* a-InGaZnO₄, O atom (bonded to 2 Ga and 1 Zn; 3.77 Å from the defect) at an O vacancy holding one H (charge -1; as H on metal; the missing O was bonded to 1 Ga and 2 Zn; nearest metals Zn at 1.9 Å, Ga at 2.0 Å, Zn at 2.1 Å, Ga at 2.6 Å and Zn at 2.9 Å): HSE06 on r2SCAN geometries (remark: such values missed their lab check; a learned potential made the glass; metals trap two of the electrons, and in HSE06 such forms are almost never as stable as charge +1; includes a lasting rearrangement of the glass) C_Q(¹⁷O) 5.45 MHz